Simulation summary

Calculations on Gd-doped wurtzite GaN with Gd on 33.3% of cation sites ((0001)-oriented film at -2% biaxial strain, single Ga32Gd16N48 special quasirandom structure) with r²SCAN+rVV10 yield a half the trace of the in-plane stress tensor (tensile positive) of -4.6 GPa.
Calculations on tetragonal P42/nmc Hf0.5Zr0.5O2 with Sr substituting 3.12% of the cation sites and charge-compensating vacancies on 1.56% of the O sites (0% biaxial strain relative to the polar phase's (111) plane, lowest-energy orientation for this phase, one Zr16Hf15SrO63 SQS cell) with r²SCAN+rVV10 yield a half the trace of the in-plane stress tensor (tensile positive) of -0.2 GPa.